DFT results

r2SCAN run on low-density amorphous InGaZnO₄ (5.24 g/cm³), Ga atom (bonded to 4 O; 3.29 Å from the defect) at an O vacancy (charge 0; the missing O was bonded to 1 In and 2 Zn; nearest metals In at 1.7 Å, Zn at 1.7 Å, Zn at 2.9 Å, Ga at 3.1 Å and Ga at 3.3 Å) (remark: not checked against measurements; a learned potential made the glass; with the core hole its sign may differ) finished: ΔE_B(Ga 1s, initial state) with respect to the pristine-film Ga average = -0.20 eV, Ga 1s binding energy shift in the initial-state approximation, relative to the same atom without the defect = 0.15 eV
r2SCAN run on amorphous indium gallium zinc oxide with an atomic ratio of In:Ga:Zn = 1:2:1, Ga atom (bonded to 4 O; 2.52 Å from the defect) at interstitial H (charge -1; as a hydroxyl; nearest metals Ga at 2.5 Å, Ga at 2.6 Å, Ga at 2.9 Å, Ga at 3.0 Å and Zn at 3.2 Å) (remark: not checked against measurements; a learned potential made the glass; metals trap two of the electrons, and in HSE06 such forms are almost never as stable as charge +1; without the cell's charged background, about 0.2 eV higher per unit of positive charge; with the core hole its sign may differ) finished: ΔE_B(Ga 1s, initial state) with respect to the pristine-film Ga average = 0.13 eV, Ga 1s binding energy shift in the initial-state approximation, relative to the same atom without the defect = 0.22 eV
r2SCAN run on amorphous indium gallium zinc oxide with an atomic ratio of In:Ga:Zn = 1:4:1, Ga atom (bonded to 4 O; 2.77 Å from the defect) at an O vacancy holding one H (charge -1; as H on metal; the missing O was bonded to 1 In and 2 Ga; nearest metals Ga at 1.5 Å, In at 1.6 Å, Ga at 2.3 Å, Ga at 3.3 Å and Zn at 3.6 Å) (remark: not checked against measurements; a learned potential made the glass; metals trap two of the electrons, and in HSE06 such forms are almost never as stable as charge +1; without the cell's charged background, about 0.2 eV higher per unit of positive charge; with the core hole its sign may differ) finished: ΔE_B(Ga 1s, initial state) with respect to the pristine-film Ga average = 0.23 eV, Ga 1s binding energy shift in the initial-state approximation, relative to the same atom without the defect = -0.02 eV
r2SCAN run on amorphous In-Ga oxide (In:Ga = 1:1), Ga atom (bonded to 4 O; to 5 O without the defect; 3.52 Å from the defect) at an O vacancy holding one H (charge -1; as H on metal; the missing O was bonded to 2 In and 1 Ga; nearest metals Ga at 1.7 Å, In at 2.3 Å, In at 2.4 Å, Ga at 3.1 Å and In at 3.2 Å) (remark: not checked against measurements; a learned potential made the glass; metals trap two of the electrons, and in HSE06 such forms are almost never as stable as charge +1; without the cell's charged background, about 0.2 eV higher per unit of positive charge; with the core hole its sign may differ) finished: ΔE_B(Ga 1s, initial state) with respect to the pristine-film Ga average = 0.49 eV, Ga 1s binding energy shift in the initial-state approximation, relative to the same atom without the defect = 0.04 eV
r2SCAN run on amorphous Ga₂O₃, Ga atom (bonded to 5 O; 2.12 Å from the defect) at an O vacancy (charge +2; the missing O was bonded to 3 Ga; nearest metals Ga at 2.0 Å, Ga at 2.1 Å, Ga at 2.7 Å, Ga at 3.0 Å and Ga at 3.0 Å) (remark: not checked against measurements; a learned potential made the glass; without the cell's charged background, about 0.2 eV higher per unit of positive charge; with the core hole its sign may differ) finished: ΔE_B(Ga 1s, initial state) with respect to the pristine-film Ga average = 0.51 eV, Ga 1s binding energy shift in the initial-state approximation, relative to the same atom without the defect = 0.52 eV
r2SCAN run on a-In-Ga-O (cation ratio In:Ga = 1:2), Ga atom (bonded to 5 O; to 6 O without the defect; 3.67 Å from the defect) at an O vacancy (charge +2; the missing O was bonded to 2 In and 1 Ga; nearest metals Ga at 2.1 Å, In at 2.4 Å, In at 2.7 Å, Ga at 3.0 Å and Ga at 3.4 Å) (remark: not checked against measurements; a learned potential made the glass; without the cell's charged background, about 0.2 eV higher per unit of positive charge; with the core hole its sign may differ) finished: ΔE_B(Ga 1s, initial state) with respect to the pristine-film Ga average = 0.12 eV, Ga 1s binding energy shift in the initial-state approximation, relative to the same atom without the defect = 0.53 eV
r2SCAN run on amorphous indium gallium zinc oxide with an atomic ratio of In:Ga:Zn = 2:1:3, Ga atom (bonded to 5 O; to 4 O without the defect; 3.16 Å from the defect) at an O vacancy holding one H (charge -1; as H on metal; the missing O was bonded to 1 In and 2 Zn; nearest metals Zn at 1.9 Å, Zn at 2.2 Å, In at 2.4 Å, In at 2.8 Å and Zn at 3.1 Å) (remark: not checked against measurements; a learned potential made the glass; it may ionize in a larger cell; metals trap two of the electrons, and in HSE06 such forms are almost never as stable as charge +1; without the cell's charged background, about 0.2 eV higher per unit of positive charge; with the core hole its sign may differ) finished: ΔE_B(Ga 1s, initial state) with respect to the pristine-film Ga average = -0.29 eV, Ga 1s binding energy shift in the initial-state approximation, relative to the same atom without the defect = -0.11 eV
r2SCAN run on amorphous indium gallium zinc oxide with an atomic ratio of In:Ga:Zn = 3:1:2, Ga atom (bonded to 5 O; 3.80 Å from the defect) at an O vacancy (charge +2; the missing O was bonded to 1 In, 1 Ga and 2 Zn; nearest metals Zn at 2.6 Å, Zn at 2.9 Å, Ga at 3.1 Å, In at 3.1 Å and In at 3.4 Å) (remark: not checked against measurements; a learned potential made the glass; includes a lasting rearrangement of the glass; without the cell's charged background, about 0.2 eV higher per unit of positive charge; with the core hole its sign may differ) finished: ΔE_B(Ga 1s, initial state) with respect to the pristine-film Ga average = -0.08 eV, Ga 1s binding energy shift in the initial-state approximation, relative to the same atom without the defect = -0.27 eV
r2SCAN run on amorphous indium gallium zinc oxide with an atomic ratio of In:Ga:Zn = 1:3:6, Ga atom (bonded to 4 O; 3.43 Å from the defect) at interstitial H (charge +1; as a hydroxyl; nearest metals Zn at 2.5 Å, Zn at 2.7 Å, In at 2.7 Å, Zn at 2.7 Å and Ga at 2.8 Å) (remark: not checked against measurements; a learned potential made the glass; includes a lasting rearrangement of the glass; without the cell's charged background, about 0.2 eV higher per unit of positive charge; with the core hole its sign may differ) finished: ΔE_B(Ga 1s, initial state) with respect to the pristine-film Ga average = -0.10 eV, Ga 1s binding energy shift in the initial-state approximation, relative to the same atom without the defect = -0.05 eV
r2SCAN run on amorphous indium gallium zinc oxide with an atomic ratio of In:Ga:Zn = 1:3:2, Ga atom (bonded to 4 O; 3.88 Å from the defect) at interstitial H (charge -1; as H on metal; nearest metals Zn at 1.7 Å, In at 1.8 Å, Ga at 2.8 Å, In at 3.2 Å and Zn at 3.2 Å) (remark: not checked against measurements; a learned potential made the glass; the structure isn't a minimum in HSE06; usually not the lowest form at this charge; without the cell's charged background, about 0.2 eV higher per unit of positive charge; with the core hole its sign may differ) finished: ΔE_B(Ga 1s, initial state) with respect to the pristine-film Ga average = -0.45 eV, Ga 1s binding energy shift in the initial-state approximation, relative to the same atom without the defect = -0.33 eV
r2SCAN run on amorphous indium gallium zinc oxide with an atomic ratio of In:Ga:Zn = 5:1:3, Ga atom (bonded to 4 O; 3.81 Å from the defect) at an O vacancy (charge +2; the missing O was bonded to 3 In and 1 Zn; nearest metals In at 2.3 Å, In at 2.3 Å, Zn at 2.6 Å, In at 2.6 Å and In at 3.7 Å) (remark: not checked against measurements; a learned potential made the glass; without the cell's charged background, about 0.2 eV higher per unit of positive charge; with the core hole its sign may differ) finished: ΔE_B(Ga 1s, initial state) with respect to the pristine-film Ga average = 0.31 eV, Ga 1s binding energy shift in the initial-state approximation, relative to the same atom without the defect = 0.00 eV